Simulation summary

When the (100) surface plane of SnZn2La5 in I4/mcm (2 La termination above Zn) is calculated with DFT (r2SCAN), the tensile surface stress averaged over directions is 0.6 N/m.
When the (010) surface plane of W3V5 in Cmmm (V3W termination above V2W2) is calculated with DFT (r2SCAN), the work function is 4.9 eV.
We ran DFT (r2SCAN) on the (001) surface plane of ZnAl2Se4 (zinc aluminum selenide) in I-4 (half a plane of Al termination above 2 Se, from the bulk band edges) and found that its electron affinity is 4.6 eV.
When F_S in SnGa4S7 in Pc (site 2a at 0.36 0.42 0.69) is calculated with r2SCAN with HSE06 band edges (remark: further charges may be stable), the transition level above valence band (+1/-1) is 2.11 eV, the transition level below conduction band (+1/-1) is 1.13 eV, the transition level above valence band (-1/-3) is 2.88 eV and the transition level below conduction band (-1/-3) is 0.37 eV.